Calculated properties

Compound & Space group & Theory & Result \\
\hline
Tl$_2$CrCl$_5$ (thallium chromium chloride) & P4/mmm, tetragonal & r²SCAN+U+rVV10 & energy offset ΔE to the next same-spin valence band 0.07 eV \\
Ta-Rh-Pt compound Ta$_4$RhPt$_3$ & C2/m, monoclinic & DFT (r2SCAN) & stiffness matrix element C$_{11}$ 468 GPa; stiffness matrix element C$_{12}$ 193 GPa; stiffness matrix element C$_{13}$ 152 GPa; stiffness matrix element C$_{22}$ 347 GPa; stiffness matrix element C$_{23}$ 243 GPa; stiffness matrix element C$_{33}$ 394 GPa \\